First-principles data

Sb4Se5S, sheet, -0.8% uniaxial strain in its plane, at right angles to a shortest lattice vector by PBE0@PBE -> computed lowest direct bandgap 2.254 eV
rhombohedral Ge1 Mg1 S1 Se1 in R3m, rhombohedral by PET-MAD-S 1.6 (machine-learned potential) -> cell volume per atom 20.6 A^3/atom
tetragonal As2 Li5 N1 Ti1 in P4/mmm, tetragonal by MACE-MPA-0 (machine-learned potential) -> cell volume per atom 13.9 A^3/atom
tetragonal Ge1 Hf1 O8 Si1 Zr1 in I-4m2, tetragonal, ε_biax = +2.4% in the (001) plane by PET-MAD-S 1.6 (machine-learned potential) -> strain energy per atom 14.58 meV/atom, ⟨σ∥⟩ (tension positive) 8.188 GPa